First-principles data

## hexagonal InN(10-10) on SiO₂(110) (I-42d)
r2SCAN+rVV10 with HSE06 band edges results
VBM of InN relative to SiO₂: 2.61 eV
CBM of InN relative to SiO₂: -4.53 eV

## tetragonal CuGaSe₂(103) on tetragonal CuInS₂(103), fit 3
HSE results
remark: not checked against measurements
VBM of CuGaSe₂ relative to CuInS₂: 0.21 eV
CBM of CuGaSe₂ relative to CuInS₂: 0.39 eV

## P21/c TlAsS2(001) on Fm-3m CaSe(100)
r2SCAN+rVV10 with HSE06 band edges results
VBM of TlAsS₂ relative to CaSe: -0.14 eV
CBM of TlAsS₂ relative to CaSe: -0.84 eV

## pyrochlore Gd₂Sn₂O₇(110) on half-Heusler LiAlSi(110)
r2SCAN+rVV10 with HSE06 band edges results
remark: 4f levels left out
VBM of Gd₂Sn₂O₇ relative to LiAlSi: -3.96 eV
CBM of Gd₂Sn₂O₇ relative to LiAlSi: 0.14 eV

## 4H SiC(10-10) on TiO₂(110) (P4₂/mnm)
r2SCAN+rVV10 with HSE06 band edges results
VBM of SiC relative to TiO₂: 2.16 eV
CBM of SiC relative to TiO₂: 1.92 eV

## tetragonal CuAlS₂(110) on trigonal BaMg₂As₂(0001)
r2SCAN+rVV10 with HSE06 band edges results
VBM of CuAlS₂ relative to BaMg₂As₂: -0.41 eV
CBM of CuAlS₂ relative to BaMg₂As₂: 1.15 eV

## cubic AlAs(111)A on cubic InP(111)B, fit 3
HSE results
remark: not checked against measurements
VBM of AlAs relative to InP: -0.19 eV
CBM of AlAs relative to InP: 0.40 eV

## cubic GaP(110) on orthorhombic InGaN₂(100) [wurtzite (11-20)]
r2SCAN+rVV10 with HSE06 band edges results
VBM of GaP relative to InGaN₂: 0.29 eV
CBM of GaP relative to InGaN₂: 0.90 eV

## tetragonal BaTiO₃(110) on orthorhombic CdP₂(100)
r2SCAN+rVV10 with HSE06 band edges results
VBM of BaTiO₃ relative to CdP₂: -2.46 eV
CBM of BaTiO₃ relative to CdP₂: -1.29 eV

## tetragonal LaCuOSe(101) on zinc-blende BN(100)
r2SCAN+rVV10 with HSE06 band edges results
VBM of LaCuOSe relative to BN: 0.41 eV
CBM of LaCuOSe relative to BN: -2.75 eV

## cubic CdSe(110) on tetragonal ZnSnAs₂(110)
r2SCAN+rVV10 with HSE06 band edges results
remark: not checked against measurements
VBM of CdSe relative to ZnSnAs₂: -0.90 eV
CBM of CdSe relative to ZnSnAs₂: -0.15 eV

## orthorhombic perovskite BaTiO₃(010) on cubic CdTe(110)
r2SCAN+rVV10 with HSE06 band edges results
VBM of BaTiO₃ relative to CdTe: -2.09 eV
CBM of BaTiO₃ relative to CdTe: 0.13 eV

## orthorhombic SrSnO₃(001) on orthorhombic P(010)
r2SCAN+rVV10 with HSE06 band edges results
VBM of SrSnO₃ relative to P: -2.80 eV
CBM of SrSnO₃ relative to P: 0.38 eV

## cubic AlP(110) on orthorhombic SrSnO₃(010)
r2SCAN+rVV10 with HSE06 band edges results
VBM of AlP relative to SrSnO₃: 2.29 eV
CBM of AlP relative to SrSnO₃: 0.98 eV

## Fm-3m PbS(100) on F-43m CdSe(110)
r2SCAN+rVV10 with HSE06 band edges results
VBM of PbS relative to CdSe: 0.65 eV

## P-4m2 Ga2AsP(112) [zincblende (110)] on I-42d ZnGeAs2(110), fit 2
r2SCAN+rVV10 with HSE06 band edges results
remark: not checked against measurements
VBM of Ga₂AsP relative to ZnGeAs₂: -0.29 eV
CBM of Ga₂AsP relative to ZnGeAs₂: 0.45 eV

## tetragonal Ba₃TiS₅(001) on cubic ScNiBi(100)
r2SCAN+rVV10 with HSE06 band edges results
VBM of Ba₃TiS₅ relative to ScNiBi: -2.45 eV
CBM of Ba₃TiS₅ relative to ScNiBi: -0.45 eV

## cubic Mg₂Ge(110) on rhombohedral KPrO₂(10-14)
r2SCAN+rVV10 with HSE06 band edges results
remark: 4f levels left out
VBM of Mg₂Ge relative to KPrO₂: 3.49 eV
CBM of Mg₂Ge relative to KPrO₂: -1.12 eV

## P63mc InN(11-20) on P4/nmm SrHBr(001)
r2SCAN+rVV10 with HSE06 band edges results
VBM of InN relative to SrHBr: 0.63 eV
CBM of InN relative to SrHBr: -3.46 eV

## rhombohedral Sr₃P₂O₈(0001) on orthorhombic Al₄CO₄(110)
r2SCAN+rVV10 with HSE06 band edges results
VBM of Sr₃P₂O₈ relative to Al₄CO₄: -2.69 eV
CBM of Sr₃P₂O₈ relative to Al₄CO₄: -0.37 eV

## hexagonal MoTe₂(0001) on cubic BeSe(111)A
r2SCAN+rVV10 with HSE06 band edges results
VBM of MoTe₂ relative to BeSe: -0.26 eV
CBM of MoTe₂ relative to BeSe: -2.39 eV

## Pbcn AlTaO4(010) on Pnma SrCaSi(100)
r2SCAN+rVV10 with HSE06 band edges results
VBM of AlTaO₄ relative to SrCaSi: -4.23 eV
CBM of AlTaO₄ relative to SrCaSi: -0.08 eV

## cotunnite-type BaH₂(001) on B1 MgO(100)
r2SCAN+rVV10 with HSE06 band edges results
VBM of BaH₂ relative to MgO: 1.13 eV
CBM of BaH₂ relative to MgO: -1.68 eV

## rhombohedral AgScO₂(0001) on monoclinic BaBiO₃(20-1)
r2SCAN+rVV10 with HSE06 band edges results
VBM of AgScO₂ relative to BaBiO₃: -0.63 eV
CBM of AgScO₂ relative to BaBiO₃: 2.30 eV

## tetragonal BaAu₂O₄(110) on trigonal SrSb₂O₆(11-20)
r2SCAN+rVV10 with HSE06 band edges results
VBM of BaAu₂O₄ relative to SrSb₂O₆: 2.02 eV
CBM of BaAu₂O₄ relative to SrSb₂O₆: 0.17 eV

## SiO₂(101) (P4₁2₁2) on rhombohedral ZnSnF₆(01-12)
r2SCAN+rVV10 with HSE06 band edges results
VBM of SiO₂ relative to ZnSnF₆: 1.66 eV
CBM of SiO₂ relative to ZnSnF₆: 2.89 eV

## tetragonal ZnSnP₂(100) on tetragonal ZnSnAs₂(100), fit 2
r2SCAN+rVV10 results
remark: not checked against measurements
VBM of ZnSnP₂ relative to ZnSnAs₂: -0.34 eV
CBM of ZnSnP₂ relative to ZnSnAs₂: 0.67 eV

## cubic RbF(100) on rhombohedral KNdS₂(10-14)
r2SCAN+rVV10 with HSE06 band edges results
remark: 4f levels left out
VBM of RbF relative to KNdS₂: -4.13 eV
CBM of RbF relative to KNdS₂: 0.53 eV

## cubic SrCl₂(111) on cubic CdF₂(111)
r2SCAN+rVV10 with HSE06 band edges results
VBM of SrCl₂ relative to CdF₂: 1.65 eV
CBM of SrCl₂ relative to CdF₂: 3.07 eV

## rhombohedral MoS₂(0001) on cubic ZrO₂(111)
r2SCAN+rVV10 with HSE06 band edges results
VBM of MoS₂ relative to ZrO₂: 2.33 eV
CBM of MoS₂ relative to ZrO₂: -1.26 eV

## orthorhombic RbO(011) on hexagonal PbI₂(0001) [4H polytype]
r2SCAN+rVV10 with HSE06 band edges results
VBM of RbO relative to PbI₂: 2.11 eV

## I-42d ZnSnSb2(110) on P-4m2 CdZnTe2(112) [zincblende (110)], fit 2
r2SCAN+rVV10 with HSE06 band edges results
remark: not checked against measurements
VBM of ZnSnSb₂ relative to CdZnTe₂: 0.74 eV
CBM of ZnSnSb₂ relative to CdZnTe₂: -0.43 eV